{"compound": "monoclinic Br2INbO", "space_group": "#12", "method": "HSE06+D3(BJ)", "cell volume per atom [Å^3/atom]": 27}
{"compound": "MgLu3N", "space_group": "Pm-3m", "method": "TPSS", "ΔHf [eV atom⁻¹]": -0.8}
{"compound": "α-NaAlO2", "space_group": "R-3m", "method": "SevenNet-0 (machine-learned potential)", "cell volume per atom [Å^3/atom]": 10}
{"compound": "monoclinic Pb3Se2Sn3Te4", "space_group": "#12", "system": "(010) in-plane biaxial strain of +3%, no out-of-plane cell relaxation", "method": "HSE06", "calculated band-gap energy [eV]": 0.6}